Calculated properties

PET-OMat-S (machine-learned potential) run on zinc-blende GaSb (F-43m) finished: atomic volume = 30.0 Å³/atom
DFT-r2SCAN run on monoclinic GaAl₄P₂N₃ (C2) finished: harmonic mean of the directional hole effective masses = 1.644 m_e, largest normal-mode wavenumber at the simulation cell's Brillouin-zone center = 649.5 cm^-1, formation energy referenced to the I-4 phases of GaAl₄P₅ and GaAl₄N₅ = 187.1 meV per atom
HISS run on monoclinic Mg₃ZnSe₃Te (Pm), with the lattice vectors of Cd₃ZnSe₃Te finished: calculated lowest direct band-gap energy E_dir = 2.998 eV
OFR2 run on monoclinic Mg₂SnGe₂O₈ (C2/m) finished: atomic volume = 10.9 Å³/atom
MACE-MPA-0 (machine-learned potential) run on tetragonal Ni₂PtCo (P4/mmm) finished: arithmetic mean of the Voigt and Reuss shear moduli = 104.9 GPa, VRH-averaged elastic modulus E = 270.2 GPa, elastic stiffness c11 = 307.0 GPa, elastic stiffness c12 = 165.6 GPa, elastic stiffness c13 = 162.5 GPa, elastic stiffness c33 = 317.8 GPa
r2SCAN+rVV10 run on tetragonal ZrAg₂In₄ (P4/mmm) finished: atomic volume = 21.6 Å³/atom
MACE-MPA-0 (machine-learned potential) run on HfNbCAl (P63mc) finished: arithmetic mean of the Voigt and Reuss shear moduli = 92.54 GPa, VRH-averaged elastic modulus E = 231.4 GPa, elastic stiffness c11 = 277.0 GPa, elastic stiffness c12 = 98.26 GPa, elastic stiffness c13 = 95.75 GPa, elastic stiffness c33 = 256.5 GPa
DFT-PBEsol run on rhombohedral Hg₂Zn₂S₃Se (R3m) (remark: doubtful) finished: phonon thermal conductivity along the c-axis at 300 K = 0.768 W/mK